[transition-state theory on HSE06-D3(BJ)//r2SCAN+rVV10] m-HfO2(-111) with surface chlorine in both bridging (6.9 nm⁻²) and terminal (2.3 nm⁻²) positions, reaction Cl* + MoF6 → F* + MoF5Cl, 1.31 nm² supercell, gas pressure 10 Pa (remark: r2SCAN+rVV10 missed its lab check on sticking probabilities; includes the strain of a crowded layer; the saddle covers only part of the step): Arrhenius parameter Ea for the rate constant from the adsorbed state at 250 °C = 0.89 eV, log10 of the rate constant from the adsorbed state in s⁻¹ at 250 °C = 1.7, log10 kr (reverse reaction, kr in s⁻¹) at 250 °C = 2.5, log10 of the fraction of impinging molecules that react at 250 °C = -10.6
[transition-state theory on optB88-vdW//r2SCAN+rVV10] clean Ru(0001), reaction TiCl4 → TiCl4* (between the inhibitors) at a full inhibitor layer of bis(dimethylamino)dimethylsilane (bound by SiMe2(NMe2)2 → SiC6H17N2* + ½ H2; 1.9 per nm²), 1.57 nm² supercell, gas pressure 10 Pa (remark: not checked against measurements; from a constrained structure, not a true saddle; the adsorbed precursor is ionized, so this holds only at about one per cell; the inhibitors move aside, over an unknown barrier; the top may be a constrained point on the way into the layer; with estimated vibrations): Arrhenius parameter Ea for the rate constant from the adsorbed state at 250 °C = 0.36 eV, log10 of the rate constant from the adsorbed state in s⁻¹ at 250 °C = 8.6
[transition-state theory on HSE06-D3(BJ)//r2SCAN+rVV10] amorphous SiO2 surface with an OH density of 4.1 nm⁻², reaction O-H* + MoO2Cl2 → O-MoO2Cl* + HCl at a full inhibitor layer of phenol (bound by phenol + OH* → C6H5O* + H2O; 4.1 per nm²), less one molecule per cell,, 1.45 nm² supercell, gas pressure 10 Pa (remark: not checked against measurements; one patch of a glass that a learned potential made; the slab has a lower form; with estimated vibrations): Arrhenius parameter Ea for the rate constant from the adsorbed state at 400 °C = 1.54 eV, log10 of the rate constant from the adsorbed state in s⁻¹ at 400 °C = 0.2, log10 kr (reverse reaction, kr in s⁻¹) at 400 °C = 11.6, log10 of the fraction of impinging molecules that react at 400 °C = -12.4
[r2SCAN+rVV10] bare W(110), reaction Al(iBu)3 → Al(iBu)2* + iBu* (Al(iBu)3 = triisobutylaluminium) at a full inhibitor layer of (dimethylamino)trimethylsilane (bound by SiMe3(NMe2) → SiC5H14N* + ½ H2; 2.0 per nm²), 1.48 nm² cell (remark: not checked against measurements; from a constrained structure, not a true saddle; the inhibitors move aside, over an unknown barrier): ETS − E(separated reactants) = 0.64 eV, activation energy from the adsorbed state = 1.48 eV, inhibitor-induced shift in transition-state energy (inhibited minus uninhibited surface, each at its best site) = 3.66 eV
[transition-state theory on optB88-vdW//r2SCAN+rVV10] TiN(100) (clean surface), reaction Ru(tmm)(CO)3 → Ru(tmm)(CO)2* + CO* (Ru(tmm)(CO)3 = tricarbonyl(trimethylenemethane)ruthenium) at a full inhibitor layer of phenol (bound by phenol → C6H5O* + ½ H2; 5.6 per nm²), 1.78 nm² supercell, gas pressure 10 Pa (remark: not checked against measurements; a surface atom is drawn up, over an unknown barrier; from a constrained structure, not a true saddle; the final products' energy is unknown; with estimated vibrations): log10 of the net rate per site in s⁻¹ at 150 °C, ignoring competing reactions = -68.3, log10 of the net rate per site in s⁻¹ at 250 °C, ignoring competing reactions = -55.7, log10 of the net rate per site in s⁻¹ at 350 °C, ignoring competing reactions = -47.1
[transition-state theory on r2SCAN+rVV10] clean Cu(111), reaction [C4H7O2]* + Ru(tmm)(CO)3 → [C4H7O2]Ru(tmm)(CO)2* + CO (Ru(tmm)(CO)3 = tricarbonyl(trimethylenemethane)ruthenium) at a full inhibitor layer of butanoic acid (bound by nPrCOOH → C4H7O2* + ½ H2; 6.1 per nm²), 1.48 nm² supercell, gas pressure 10 Pa (remark: not checked against measurements; from a constrained structure, not a true saddle; the final products' energy is unknown; with estimated vibrations): log10 of the net rate per site in s⁻¹ at 150 °C, ignoring competing reactions = -50.9, log10 of the net rate per site in s⁻¹ at 250 °C, ignoring competing reactions = -41.4, log10 of the net rate per site in s⁻¹ at 350 °C, ignoring competing reactions = -34.9
[transition-state theory on optB88-vdW//r2SCAN+rVV10] bare Mo(110), reaction CoCp(CO)2 → Co(C5H5)(CO)* + CO* (CoCp(CO)2 = dicarbonyl(cyclopentadienyl)cobalt), 1.12 nm² cell, gas at 10 Pa (remark: r2SCAN+rVV10 missed its lab check on sticking probabilities; a structure isn't fully relaxed; the adsorbed molecule has a nearly broken bond; the product can fall back, so it assumes a further step that takes 1 s): log10 of the net rate per site in s⁻¹ at 150 °C, ignoring competing reactions = 2.5, log10 of the net rate per site in s⁻¹ at 250 °C, ignoring competing reactions = 2.2, log10 of the net rate per site in s⁻¹ at 350 °C, ignoring competing reactions = 2.0, log10 of the net rate per site in s⁻¹ at 450 °C, ignoring competing reactions = 1.8
[rev-vdW-DF2//r2SCAN+rVV10] amorphous MoO3 with 4.1 OH per nm² (a model of molybdenum's native oxide), MoCl5 adsorbed on a full inhibitor layer of bis(dimethylamino)dimethylsilane (bound by SiMe2(NMe2)2 + H* → SiC4H12N* + C2H7N; 2.0 per nm²), less one molecule per cell,, 1.46 nm² cell (remark: not checked against measurements; it binds more strongly between the inhibitors; one patch of a glass that a learned potential made): adsorption energy for molecular (undissociated) adsorption, negative if favorable = -1.24 eV